When a substitutional As atom in bcc V (1/32 substitution) is calculated with SevenNet-0 (machine-learned potential), the ΔE$_{sub}$ is -1.76 eV.
When Cu on the Pt site in intermetallic NbRuPt$_2$ (space group P4/mmm) (25% Cu substitution) is calculated with PBEsol, the density of states within about 0.4 eV of the Fermi energy is 0.444 states/eV per atom.
When Cd on the Au site in intermetallic BaMg$_2$Au (space group R3m) (1/8 substitution) is calculated with r2SCAN, the unit-cell parameter a is 4.837 angstrom, the c is 18.22 angstrom, the average bond length at the dopant site (7 nearest neighbors) is 3.052 angstrom and the lattice volume change on a per-atom basis is 1.290 %.
We ran PBEsol on Pb substituting for As in SrRh2As2 (space group I4/mmm) (1 in 10) and found that its ΔE$_{sub}$ is 1.28 eV.
We ran MACE-MPA-0 (machine-learned potential) on the (100) surface of Ni4ZnO5 (space group C2/m) (12.8 Å film) (remark: not the ground state) and found that its γ$_{surf}$ is 2.33 J m-2.
When a neutral Ba vacancy in Ba2Pt3PdGe4 (space group P-4m2) (30-atom cell) is calculated with r2SCAN, the average outward displacement of the defect's nearest neighbors is -0.058 angstrom and the largest host-atom relaxation distance is 0.159 angstrom.
We ran HSE06 on Mn on the B site in wurtzite BP (space group P6$_3$mc) (1/36 substitution) (remark: doubtful: it includes the strain energy of another functional's geometry) and found that its ΔE$_{sub}$ is 3.87 eV.
When gold indium bismuth antimonide (Au$_6$In$_2$Bi$_3$Sb) (space group Pm) is calculated with HSE06 (remark: doubtful: it includes the strain energy of another functional's geometry), the E$_f$ is -0.10 eV atom⁻¹.
When silver gold cadmium oxide (AgAu$_3$Cd$_2$O$_8$) (space group P-1) is calculated with WC (remark: doubtful: it includes the strain energy of another functional's geometry), the E$_f$ is -0.45 eV atom⁻¹.
We ran HSE06 on a thin film exposing the (010) face of iridium gallium oxide (IrGa$_2$O$_6$) (thickness: approx. 10 Å, indexing: ordered cell) and found that its density of states within about 0.2 eV of the Fermi energy is 0.246 states/eV per atom.
When the neutral Rh vacancy (10-fold site) in La$_3$Rh$_9$B$_2$Ge (space group P-3m1) (30-atom cell, chemical potentials of the pure elements) is calculated with PBEsol, the energy of formation is 0.18 eV.
We ran r2SCAN on the neutral N vacancy (site 2 of 3) in Ta$_2$Nb$_3$C$_2$N$_3$ (space group P3m1) (40-atom host supercell) and found that its density of states within about 0.4 eV of the Fermi energy is 0.411 states/eV per atom.